DFT results

Task: estimate the MACE-MPA-0 (machine-learned potential) result for Mg₄Au₂In intermetallic [R3̄m, #166].
Answer: enthalpy of formation -0.39 eV atom⁻¹

Task: estimate the HSE06 result for the (110) surface plane of Y₄IrAg₃ intermetallic [P4/mmm, #123] (4.9 Å film) (remark: doubtful: it includes the strain energy of another functional's geometry).
Answer: surface formation energy 0.98 J/m2

Task: estimate the r²SCAN result for the zinc gallium selenide ZnGa₂Se₄ [P4̄2m, #111].
Answer: lattice parameter along the a axis 5.463 Å and lattice parameter c 5.628 Å

Task: estimate the PBEsol result for Hf5ZrB3N2 [P1].
Answer: enthalpy of formation -1.06 eV atom⁻¹